Computed values

- CoSi2 (Fm-3m), argon trapped by the silicon vacancy: r2SCAN+rVV10 on rescaled r2SCAN geometries (remark: not checked against measurements) log10 of the vacancy concentration per host atom required to trap 50% of the Ar at 100 °C -29.4, log10 of the vacancy concentration per host atom required to trap 50% of the Ar at 400 °C -16.2, log10 of the vacancy concentration per host atom required to trap 50% of the Ar at 800 °C -10.1
- a-InGaZnO (In:Ga:Zn = 1:3:2), Ga atom (bonded to 4 O; 3.37 Å from the defect) at an O vacancy with one H 3.9 Å away (charge -1; as H on metal; the missing O was bonded to 1 Ga and 3 Zn; the metals nearest to the vacant site are Ga at 1.6 Å, Zn at 1.6 Å, Ga at 2.0 Å, Ga at 3.2 Å and Ga at 3.3 Å): r2SCAN meta-GGA (remark: such values missed their lab check; a learned potential made the glass; it may ionize in a larger cell; metals trap two of the electrons, and in HSE06 such forms are almost never as stable as charge +1) nuclear quadrupole coupling constant C_Q of ⁷¹Ga -11.7 MHz, electric-field-gradient (EFG) asymmetry η 0.58
- IrSi (Pnma), Ir migration by the vacancy mechanism, self-diffusion, axes b < a < c, rich limits set by the pure elements or spontaneous vacancies, ignoring other compounds: optB86b-vdW on r2SCAN geometries (remark: the same calculation in r2SCAN missed its lab check; an upper bound; diffusion in real samples may be far faster) Q with thermal equilibrium vacancies (Ir-rich limit) 4.30 eV, Q with thermal equilibrium vacancies (Si-rich limit) 3.01 eV
- CH3C(CH3)NC(CH3)N on Al/Ni-terminated NiAl(110) with 12.8 preadsorbed Al atoms/nm², 0.94 nm² cell: rev-vdW-DF2 ΔWF on adsorption -0.70 eV, highest harmonic vibrational frequency of the adsorbate 3081 cm-1
- the aqueous equilibrium [Zn(H2O)6]²⁺ + C6H8N3O2⁻ ⇌ [Zn(C6H8N3O2)(H2O)3]⁺ + 3 H2O, ligand, in any protonation state: L-histidinate: LC-ωPBE-D3(BJ)/SMD//B3LYP-D4 with no outer waters (remark: the same calculation in ωB97M-V/SMD missed its lab check; the method's mean absolute error on like measurements is 10.4 log units) log K for binding at 25 °C 21.0
- (Si2O)≡Si• + H near the interface of Hf0.5Zr0.5O2/SiO2 on Si(001), 0.6 Å into the Si from interface 1, the upper (001) face of Si against SiO2: HISS (remark: one site in one model; shallow levels aren't counted; a lower structure may be missing) equilibrium charge state for any Fermi level position in the Si gap 0.00 e
- hydroxylated monoclinic HfO2(-111), with 2.3 terminal OH and 2.3 bridging OH per nm², after 4.6 exchanges per nm² of OH for Cl, one impact of a neutral 25 eV Ar atom, incident along the normal, aimed at a point 0.1 Å from the highest Hf atom, on a line that passes 1.97 Å from Cl 1.2 Å above the top and 0.10 Å from Hf 0.3 Å below the top, slab at 0 K, depths below the host's highest atom, negative above it: r2SCAN molecular dynamics (remark: one trajectory, not a mean) projectile depth at 36.3 fs -1.24 Å, projectile depth at 47.8 fs -1.82 Å, projectile depth at 57 fs -2.39 Å, projectile depth at 66 fs -2.97 Å, projectile depth at 75.1 fs -3.54 Å
- aqueous complexation reaction [V(H2O)6]³⁺ + NO3⁻ = [V(NO3)(H2O)5]²⁺ + H2O, ligand, in any protonation state: nitrate: PBE0-D3(BJ)/SMD//B3LYP-D4 with no outer waters (remark: the same calculation in ωB97M-V/SMD missed its lab check; the method's mean absolute error on like measurements is 10.0 log units) log K for binding at 25 °C 4.2
- gaseous Mo(OOH)I3: r2SCAN-D4//ωB97X-D3(BJ) (remark: the singlet is spin-contaminated, so the true gap may be twice this) relative energy of the singlet (triplet taken as zero) 36.9 kJ mol⁻¹
- reaction Mo(N(CH3)2)4* → Mo(CH3NCH2)(N(CH3)2)3* + H* on Si-terminated tetragonal MoSi2(112) precovered with 19.4 Mo per nm², 1.65 nm² cell: rev-vdW-DF2 breaking C-H bond distance at the TS 1.44 Å, magnitude of the TS imaginary frequency with the slab atoms held fixed 817 cm-1, q_ads(TS), net Bader charge -1.01 e, zero-point energy correction to the forward activation energy -0.13 eV
- cyclo-C(CH3)(NCH3)N(CH3)Si adsorbed on Ni(111): r2SCAN+rVV10//rev-vdW-DF2 (remark: the same calculation in rev-vdW-DF2 missed its lab check; a bond is so stretched that an adsorbate may be little more than its pieces; some starts fell apart, so it may be short-lived) ΔE_f [CH4(g)/NH3(g)/SiH4(g)/H2(g) reference] 3.31 eV
- AlAs, Zn_Al center, in its lowest form at each charge: HSE06 hybrid DFT (remark: not checked against measurements) acceptor ionization energy (0/-1) 0.13 eV, pressure coefficient of ε(0/-1) − E_V 0 meV/GPa, d(E_C − E_T)/dp, 0/-1 level -21 meV/GPa
- wurtzite GaN (P63mc), B on Ga's site next to Mn on Ga's site, charge 0, spin 2, about C1 symmetry, nucleus: N with 3 Ga at 1.92 to 1.94 Å and 1 Mn at 2.00 Å, 2.0 Å from the atom with the most spin: HSE06 hybrid DFT ¹⁴N isotropic hyperfine coupling constant 2.42 MHz, ¹⁴N anisotropic hyperfine constant b (A∥ = a + 2b) -0.64 MHz, ¹⁴N NQCC -0.96 MHz, EFG asymmetry (V_xx − V_yy)/V_zz 0.29, N↑ − N↓ in the atom's Voronoi cell 0.042 electrons, l = 0 projected spin population in the atom's PAW sphere 0.003 electrons
- interstitial O at the coincidence interface of B20 CoSi(001) with O-terminated α-quartz SiO2(0001), most stable interstitial site, one solute atom per 1.54 nm², matched at 8:7 surface cells, rotated by 0°, SiO2 strained by 2.9% and 1.8%: r2SCAN meta-GGA (remark: not checked against measurements; an idealized interface, with no sites tried inside the SiO2; the partner has distorted; r2SCAN probably overstates its magnetism; may not be fully relaxed; the host has moments that may be an artifact; the interface was relaxed in a higher electronic state) solute segregation energy from a bulk interstitial position in CoSi (negative for binding) -4.63 eV
- Ru-site Zr at the [1-10] symmetric tilt Σ3 (111) grain boundary in CsCl-type RuAl, one solute atom per 0.62 nm²: r2SCAN meta-GGA (remark: not checked against measurements) min E_seg vs. substitutional solute in bulk RuAl (E_seg < 0: segregation favored) -0.26 eV
- amorphous In-Ga-O with In:Ga = 1:2, Ga atom (bonded to 5 O at 1.91 to 2.13 Å), defect-free, quenched sample 7: r2SCAN meta-GGA (remark: such values missed their lab check; a learned potential made the glass; the sign means little, as η is near 1) nuclear quadrupole coupling constant C_Q of ⁷¹Ga 15.8 MHz, electric-field-gradient (EFG) asymmetry η 0.91
- Au diffusion along the coincidence interface of Rh(111) with Ti-terminated TiN(111), matched at 16:13 surface cells, rotated by 13.9°, TiN strained by -0.4% and -0.4%: r2SCAN meta-GGA (remark: this method missed its lab check; an idealized interface; metastable, as the host can rebuild around the defect) total activation energy for diffusion along [-101] 3.11 eV, total activation energy for diffusion along [1-21] 3.11 eV, minimum activation energy over directions, referenced to bulk diffusion -0.33 eV, Q_gb − Q_v + E_seg (minimum over directions, E_seg < 0 for segregation) -0.66 eV
- BAs (space group F-43m) doped with 5.7×10²⁰ cm⁻³ Te occupying 1.56% of the As sublattice, periodic array of neutral dopants, at the undoped r2SCAN lattice, no spin-orbit coupling: HSE06 on r2SCAN geometries (remark: not checked against measurements) ΔE of the lowest split CBM level (doped minus undoped) -0.080 eV, spectral weight of the lowest level of the split conduction band edge 89 %, E(2nd-lowest split CBM level, doped) − E_CBM(undoped) -0.004 eV, spectral weight (split conduction band edge, 2nd-lowest level) 10 %
- Ag (Fm-3m), in shear on (001) along [110], other stresses relaxed: r2SCAN meta-GGA (remark: past the first instability in r2SCAN) Ag–Ag distance for the most elongated Ag–Ag neighbor pair under 14% shear strain 3.099 Å, Ag–Ag distance for the most elongated Ag–Ag neighbor pair under 17.5% shear strain 3.156 Å, Ag–Ag distance for the most elongated Ag–Ag neighbor pair under 21% shear strain 3.213 Å, Ag–Ag distance for the most elongated Ag–Ag neighbor pair under 24.5% shear strain 3.271 Å
- amorphous In-Ga-O with In:Ga = 1:1, O atom (bonded to 2 In and 1 Ga; 3.30 Å from the defect) at an O vacancy with one H 2.1 Å away (charge -1; as H on metal; the missing O was bonded to 3 Ga; the metals nearest to the vacant site are Ga at 1.7 Å, In at 1.7 Å, Ga at 2.7 Å, Ga at 3.3 Å and Ga at 3.4 Å): r2SCAN meta-GGA (remark: such values missed their lab check; a learned potential made the glass; metals trap two of the electrons, and in HSE06 such forms are almost never as stable as charge +1; includes a lasting rearrangement of the glass) ¹⁷O quadrupole coupling constant (C_Q) 4.52 MHz, electric-field-gradient (EFG) asymmetry η 0.75
- Br/W(110) with 3.5 Br atoms nm⁻² adsorbed on the originally clean surface, 0.85 nm² cell: rev-vdW-DF2//r2SCAN+rVV10 (remark: r2SCAN+rVV10 missed its lab check on level shifts) vacuum level relative to the Fermi level 4.41 eV, ΔΦ relative to the unmodified surface -0.59 eV
- uncovered (10-10) surface of hexagonal wurtzite-type ZnO, ordered monolayer of the carboxylic acid C12H22O2 (R-COOH → RCOO* + H*, R = undec-10-enyl, H* on a surface anion), 2.98 molecules per nm², 1 per cell: r2SCAN+rVV10 on rev-vdW-DF2 geometries (remark: not checked against measurements) energy change per molecule on reaction of the gas with the uncoated surface (negative if energy is released) -3.30 eV
- gaseous SeMe2, name: dimethylselenium: binary-encounter-Bethe (BEB) theory on G0W0 levels//ωB97X-D3(BJ) (remark: not checked against measurements) total electron ionization cross section at 70 eV 11.2 Å², total electron ionization cross section at 100 eV 10.5 Å², total electron ionization cross section at 200 eV 7.98 Å², total electron ionization cross section at 500 eV 4.51 Å², total electron ionization cross section at 1000 eV 2.69 Å²
- P diffusion along the Σ11 (113)[1-10] symmetric tilt grain boundary in fcc Ir: DFT (PBEsol) (remark: the same calculation in r2SCAN missed its lab check) total activation energy for diffusion along [1-10] 2.68 eV, total activation energy for diffusion along [33-2] 2.99 eV, minimum activation energy over directions, referenced to bulk diffusion 0.09 eV, Q_gb − Q_v + E_seg (minimum over directions, E_seg < 0 for segregation) -0.89 eV